Computed values

[hybrid DFT (HSE06)] CsRbTe₃ (110) surface (Cmc2₁), 6.8 Å slab: calculated band gap = 1.94 eV
[hybrid DFT (HSE06)] Ti₈Al₂CN₃O₂ (Cm): calculated band gap = 0.00 eV
[DFT (LDA)] ZnSbI (Cmcm): calculated band gap = 0.31 eV
[DFT-PBEsol] PdAgS₄ (010) surface (P2/c), 3.9 Å slab: calculated band gap = 0.00 eV
[DFT (r2SCAN)] Ti₂Cu₃Si (101̄0) surface (P6₃/mmc), 12.6 Å slab: calculated band gap = 0.00 eV
[DFT-PBEsol] Hg₂SiGeO₆ (R3̄): calculated band gap = 0.59 eV
[hybrid DFT (HSE06)] La₃Pt₃InGaSn (Pm): calculated band gap = 0.00 eV
[DFT-PBEsol] plutonium trichloride (0001) surface (P6₃/m), 6.2 Å slab (remark: doubtful): calculated band gap = 0.00 eV
[hybrid DFT (HSE06)] V₃Mo₈ (100) surface (C2/m), 9.4 Å slab: calculated band gap = 0.00 eV
[HISS] CaAu2Zn5 (Immm), (010) surface, 11.1 Å film: calculated band gap = 0.00 eV
[DFT (r2SCAN)] Hf₂IrAl₃ (101̄0) surface (P6₃/mmc), 9.0 Å slab: calculated band gap = 0.00 eV
[hybrid DFT (HSE06)] MgHg₄SeTe₄ (010) surface (Imm2), 9.1 Å slab (remark: doubtful: the cells may differ in a second way, such as a distortion that only some of them made, so their differences needn't come from the stated change): calculated band gap = 1.28 eV
[MS2] Zr₂TiS₃Se₃ (R3): calculated band gap = 0.53 eV
[optB86b-vdW] anticotunnite magnesium silicide (001) surface, 16.0 Å slab: calculated band gap = 0.00 eV [observed: bulk Mg2Si (cubic, Fm-3m): band gap 0.77 eV]
[hybrid DFT (HSE06)] hexagonal perovskite barium nickelate: calculated band gap = 3.33 eV
[DFT-PBEsol] cadmium hexafluorozirconate (001) surface (Fm3̄m), 8.4 Å slab: calculated band gap = 5.61 eV